Calculated properties

HSE06 predicts that Ca1 Li6 Mg2 O6 (space group R-3, rhombohedral) has a theoretical band-gap energy of 6.55 eV.

anisotropic Eliashberg theory in PBEsol predicts that Al2 Si2 Y1 (space group P-3m1, trigonal) has a superconducting critical temperature T_c (anisotropic Migdal–Eliashberg) of 0.0 K.

r2SCAN+rVV10 predicts that Ca2 F6 Hg1 (space group P-3m1, trigonal) has a D_calc of 5.38 g/cm³, an energy relative to competing phases of 1 meV per atom and a cohesive energy of 4.58 eV atom⁻¹.

r2SCAN+D4 gives AlTe6I3 (space group R-3c) a conduction-band effective mass of 0.58 m_0.

r2SCAN+rVV10 predicts that Ge3 La3 Sn2 (space group Cmcm, orthorhombic) has a D_calc of 6.70 g/cm³, an energy relative to competing phases of 49 meV per atom, a cohesive energy of 4.79 eV atom⁻¹ and an electronic DOS g(E_F) of 0.42 per eV per atom.

an optimally tuned hybrid predicts that rock salt potassium hydride has a theoretical band-gap energy of 6.46 eV.

r2SCAN, from the Fermi surface gives Cu4 Ga3 Nb6 (space group P2_12_12_1, orthorhombic) an average plasma frequency of 1.24 eV.

r2SCAN predicts that RbInClF3 (space group Cmcm) has a D_calc of 3.76 g/cm³, an energy relative to competing phases of 61 meV per atom and a cohesive energy of 3.77 eV atom⁻¹.

DD-RSH-CAM with spin-orbit coupling gives Na3 Rb1 S4 Ti1 (space group R3m, rhombohedral) a theoretical band-gap energy of 5.78 eV.

r2SCAN predicts that K2PbSnO3 (space group P21) has an average volume per atom of 22.1 A^3/atom.

r2SCAN gives Ge1 In1 Te3 (space group R-3, rhombohedral) a D_calc of 5.66 g/cm³, an energy relative to competing phases of -34 meV per atom and a cohesive energy of 2.90 eV atom⁻¹.

r2SCAN gives Li1 Mg2 Sn2 (space group R-3m, rhombohedral) an average volume per atom of 23.4 A^3/atom.

r2SCAN+rVV10, for the best-conducting or the mean polarisation predicts that Pd1 Tl2 (space group I4/mcm, tetragonal) has a lowest plasmon excitation energy (polarization-averaged or polarized along the best-conducting direction) of 11.10 eV.

r2SCAN predicts that Mg3IrH4 (space group C2/m) has a D_calc of 4.55 g/cm³, a cohesive energy of 3.00 eV atom⁻¹ and an electronic DOS g(E_F) of 0.123 per eV per atom.

PBEsol with the coupling to phonons predicts that LuZrTcZn (space group P4mm) has a linear specific heat coefficient of 9.56 mJ/(mol K²).

isotropic Eliashberg theory in PBEsol predicts that C1 Ca1 N4 Ti4 (space group R-3m, rhombohedral) has an isotropic Eliashberg T_c of 3.1 K.

r2SCAN gives NaPdH (space group Cmcm) a D_calc of 5.25 g/cm³, an energy relative to competing phases of 68 meV per atom, a cohesive energy of 2.71 eV atom⁻¹ and an electronic DOS g(E_F) of 0.18 per eV per atom.

r2SCAN+rVV10 predicts that Ca3 Se4 Sn1 (space group Pm-3m, cubic) has an effective hole mass m_h* along the direction of largest mass of 0.04 m_0, an energy separation between the highest and second-highest valence bands at the VBM k-point of 2.75 eV, a smallest splitting between the lowest and next conduction bands near the conduction band minimum of 0.00 eV, a minimum splitting between the top two valence bands near the VBM of 2.66 eV and a heaviest directional mass among electrons and holes of 0.19 m_0.

r2SCAN gives O3-NaScO2 a highest Γ-point phonon frequency without LO–TO splitting of 542 cm^-1, a position of the strongest Raman peak between 120 and 400 cm⁻¹ of 388 cm^-1, an absolute Raman efficiency of the dominant line in the 120–400 cm⁻¹ window of 135.8 10⁻⁹ per cm and steradian, a total Raman scattering efficiency in the 120–400 cm⁻¹ range (excluding LO modes) of 135.8 10⁻⁹ per cm and steradian and a Raman area ratio A_peak/A_total (strongest peak within 120–400 cm⁻¹ over full spectrum) of 81 %.

r2SCAN+rVV10 gives Ag2 Ca1 Na1 Te4 (space group I4mm, tetragonal) an average volume per atom of 26.8 A^3/atom.

r2SCAN+rVV10 predicts that Hg1 Na4 P2 (space group R-3m, rhombohedral) has a theoretical Kane energy E_P of the lowest direct interband transition of 0.00 eV and a theoretical absorption onset relative to the band gap of 0.60 eV.

r2SCAN predicts that B4 C1 Mg2 O16 Sr6 (space group Fd-3, cubic) has a formation energy of -2.84 eV atom⁻¹.

r2SCAN+rVV10 predicts that Na1 P1 Sn1 (space group R3m, rhombohedral) has a D_calc of 3.77 g/cm³ and a cohesive energy of 3.10 eV atom⁻¹.

r2SCAN gives Co2 Ge2 Nb1 Si2 Y1 (space group Pmma, orthorhombic) a root-mean-square band velocity at E_F of 4.60 10⁵ m/s and an ω_p,max/ω_p,min of 2.06.